Computed values

[DFT (r2SCAN)] (01-12) Co4Fe3Ge2 surface (P-3m1, #164): work function = 4.35 eV
[DFT (r2SCAN)] Pt9In2Bi (P4/mmm), (113) surface: work function = 4.90 eV